Computed values

| Compound | Symmetry | System | Method | Result |
|---|---|---|---|---|
| WNiP | Pnma | - | DFT-r2SCAN | calculated density 12.42 g/cm^3; decomposition energy (negative if stable) 81 meV/atom; cohesive energy of the solid 5.65 eV per atom; total DOS at the Fermi energy 0.81 per eV per atom |
| tetragonal ScTcH8 | I-4 | spin-unpolarized | DFT-r2SCAN | mean atomic volume 8.3 Å³/atom |
| tetragonal CsRb2I2Br | I4/mmm | - | r2SCAN+rVV10 | mean atomic volume 48.1 Å³/atom |
| monoclinic Hf2Mo3Ge4 | P21/c | - | DFT-PBE | B0 171 GPa |